PBEsol predicts that Mg at the Σ5 (210)[001] symmetric tilt grain boundary of Cu (fcc) (areal solute density 1.17 atoms/nm²) (remark: the same calculation in r2SCAN missed its lab check) has an energy change on moving the solute from its most stable bulk Cu site to the most stable segregation site (negative if bound) of -0.60 eV.